Calculated properties

According to r²SCAN+rVV10, the Mo-terminated MoB₂(0001)–Au(111) interface has a Wad (capped at 2γ_metal) of 2.78 J/m².